DFT results

Ge₄SSeSn₄Te₆ (Cm) was studied in LDA (remark: doubtful: it includes the strain energy of another functional's geometry), where its energy of mixing from Sn2Ge2STe3 and Sn2Ge2SeTe3 in the Pm structure equals -0.022 meV/atom.